Simulation summary

ωB97M-V without VV10//ωB97X-D3(BJ) gives gaseous TiCl(OH)3 (name: chlorotrihydroxotitanium) (remark: not checked against measurements) a mean static electronic polarizability volume α′ of 9.49 Å³.